Calculated properties

Q: What does optB88-vdW//rev-vdW-DF2 give for the elementary step AlH(hfac)* → hfac* + AlH* over Rh(111) (hfac: hexafluoroacetylacetonate) (remark: the same calculation in rev-vdW-DF2 missed its lab check; only an estimate, as no saddle converged)?
A: The reaction barrier measured from the adsorbed reactant is 1.72 eV.

Q: What does r²SCAN on r²SCAN+rVV10 geometries give for a free-standing (110) film of 4 cation layers cut from rutile (P42/mnm) SnO2 (2×1 cell, with 2 × (O replaced by 2 F) on each face per 43 Å² cell) (remark: not checked against measurements)?
A: The specific surface energy (mean of both faces, relative to the crystal and free HF and H2O at 0 K) is -0.10 J/m2, the energy relative to the bulk rutile (P42/mnm) phase and free HF and H2O at 0 K is -32.1 meV per cation, the ΔE_rxn per O exchanged for 2 F (clean-slab reference, HF consumed, H2O formed, negative if favored) is -1.877 eV and the absolute value of the vacuum-level discontinuity across the film is 0.00 eV.

Q: What does rev-vdW-DF2 give for an ordered monolayer of the alkyne C14H26 (R-C≡CH → RCC* + ½ H2, R = dodecyl) on bare TiN(100) surface (surface density 3.74 molecules per nm², 1 in each cell) (remark: this kind of calculation missed its lab check; such tilts were far too large)?
A: The inclination of the molecular tails to the surface normal is 49 °.

Q: What does HSE06 ΔSCF on r²SCAN+rVV10 geometries give for a surface O atom (bonded to H and Si, and to O of the adsorbate; donating an H bond to O; level with the adsorbate-free surface's top heavy atom) beside adsorbed atomic O on 4H-SiC(0001), with one OH on each top Si atom (coverage 1.02 per nm²) (remark: an idealized termination; at best metastable, as a reacted form is lower; less sure, as electrons probably drifted into a level that the hole pulls down)?
A: The O 1s binding energy (referenced to the vacuum level of the adsorbate-free surface, calibrated to one measured line) is 539.40 eV.